{"compound": "Mg2GeO4", "space_group": "#74", "method": "HSE06+BSE", "n(589 nm) with excitonic effects": 1.857, "experiment": "Mg2GeO4 (spinel, Fd-3m): refractive index 1.768 (at 589 nm)"}